r2SCAN+rVV10 predicts that a surface C atom (bonded to 3 H, and to O of the adsorbate; 0.9 Å above the adsorbate-free surface's top heavy atom) beside reacted O2 (turned into CH3O2 (with CH3 from the slab, on Si)) on (101) face of alpha-cristobalite (SiO$_{2}$) bearing 4.9 silicon-bonded CH$_{3}$ groups per square nanometer (surface coverage 0.61 nm⁻²) (remark: other products may be lower) has a r(C-H) of 1.09 Å and a C–O bond length to the adsorbate of 1.41 Å.

r2SCAN+rVV10 gives a C atom (bonded to 3 H and Si; one of 3 alike) of intact adsorbed SiMe3(NMe2) on a-Al$_{2}$O$_{3}$ (7.2 F/nm²) (surface coverage 0.90 nm⁻²) (remark: one small patch, and a learned potential made the glass; the surface is metastable, as it has a lower form; a bond of the surface opens) a r(C-H) of 1.09 Å, a r(C-Si) of 1.86 Å and a height above the topmost non-hydrogen atom of the adsorbate-free surface of 0.9 Å.